Simulation summary

1. BaPbTa2O6 [P4/mmm]: optB86b-vdW (remark: doubtful: it includes the strain energy of another functional's geometry) E_form -2.7 eV/atom
2. tetragonal Ru₂VO₆ [P4₂/mnm]: rMS-RPBEl (remark: doubtful: it includes the strain energy of another functional's geometry) E_form -1.3 eV/atom
3. HfFeRhIn [P-42m]: LAK (remark: doubtful: it includes the strain energy of another functional's geometry) E_form -0.2 eV/atom
4. rhombohedral SiBiTe₃ [R3̄]: DFT (LDA) (remark: doubtful: it includes the strain energy of another functional's geometry) E_form -0.1 eV/atom
5. hexagonal NpN [P6₃mc]: DFT-PBEsol E_form -0.7 eV/atom; vs experiment: NpN (Fm-3m): formation enthalpy -305 kJ/mol, or -1.58 eV/atom (298.15 K, assessed value, from vaporisation data near 2000 K, vapour pressure measurements)
6. BaPd3Ge [Imma]: vdW-DF-cx (remark: doubtful: it includes the strain energy of another functional's geometry) E_form -0.6 eV/atom
7. tetragonal Sc₆In₂ON [P4/mmm]: SevenNet-0 (machine-learned potential) E_form -1.4 eV/atom
8. monoclinic In₃Ga₄AlAs₈ [Pm]: PET-OMAD-S (machine-learned potential) E_form -0.3 eV/atom
9. Zr4PtSi4 [C2/m]: PET-OMat-S (machine-learned potential) E_form -1.0 eV/atom
10. monoclinic Sn₄Ge₇C₅ [Pm]: DFT-PBEsol E_form 0.5 eV/atom
11. trigonal Ba₃CaSn₂O₈ [P3̄m1]: DFT-PBEsol E_form -2.3 eV/atom
12. tetragonal MnNi₅Fe₂ [I4/mmm]: PET-OMat-S (machine-learned potential) E_form -0.1 eV/atom